Task: estimate the the relaxation of a second structure type (r2SCAN) result for O3-NaScO2.
Answer: DFT-calculated bandgap of the chalcopyrite phase 4.51 eV

Task: estimate the the relaxation of a second structure type (r2SCAN) result for sodium indate in R-3m.
Answer: DFT-calculated bandgap of the chalcopyrite phase 1.93 eV

Q: What does the relaxation of a second structure type (r2SCAN) give for RbScS2 (rubidium scandium sulfide) in R-3m?
A: The DFT-calculated bandgap of the chalcopyrite phase is 3.40 eV.

Task: estimate the the relaxation of a second structure type (r2SCAN) result for NaIrS2 in R-3m.
Answer: DFT-calculated bandgap of the chalcopyrite phase 0.00 eV